{"compound": "freestanding Hf0.5Zr0.5O2 membrane with (110) faces and 8 cation layers, derived from the monoclinic P21/c polymorph", "system": "Hf and Zr in alternate planes, with 3 HCl taken up on each face per 38 Å² cell", "method": "r2SCAN+rVV10", "remark": "not checked against measurements; sensitive to the arrangement of H", "interlayer separation Δz between cation planes 1 and 2 (plane 1 on the higher-vacuum-level side) [Å]": 1.611, "interlayer separation Δz between cation planes 2 and 3 (plane 1 on the higher-vacuum-level side) [Å]": 2.043, "interlayer separation Δz between cation planes 3 and 4 (plane 1 on the higher-vacuum-level side) [Å]": 1.561, "interlayer separation Δz between cation planes 4 and 5 (plane 1 on the higher-vacuum-level side) [Å]": 2.076, "interlayer separation Δz between cation planes 5 and 6 (plane 1 on the higher-vacuum-level side) [Å]": 1.560, "interlayer separation Δz between cation planes 6 and 7 (plane 1 on the higher-vacuum-level side) [Å]": 2.042}